Computed values

According to r²SCAN+rVV10, tetragonal (P42/nmc) HfO2 with Cd on 6.25% of the cation sites and compensating vacancies on 3.12% of the O sites (stress-free, one quasi-random Hf30Cd2O62 cell) (remark: the tetragonal cell is distorted, and is tetragonal only on average) has a mean q$_{B}$(Cd) of 1.36 e, a mean q$_{B}$(Hf) of 2.73 e and a mean q$_{B}$(O) of -1.37 e.